Calculated properties

We ran GW (G0W0@PBE) on Al1 B1 N3 Sc1 [P3m1] (lattice parameters set to GaAlBN3 values) and found that its calculated E_gap is 3.90 eV.

When a freestanding sheet of Cr1 Sn1 Te3 (lattice parameters set to GeCrTe3 values) is calculated with GGA-PBEsol, the calculated E_gap is 0.00 eV.

We ran DFT-LDA on Al2Ga2SiO8 [C2/m] (+1.6% uniaxial strain along [100], other dimensions held) and found that its calculated E_gap is 3.17 eV.

When CuPt-ordered InGaAs2 [R3m] (+2.4% biaxial strain in the (0001) plane) is calculated with GGA-PBEsol (remark: doubtful: the gap is so narrow that the bands may be crossed or inverted), the calculated E_gap is 0.11 eV. Experiment gives Ga0.5In0.5As (alloy) a band gap of 0.8 eV (polycrystal, 100 K, direct, n = 5e16 to 2.5e18 cm-3, photoconductivity).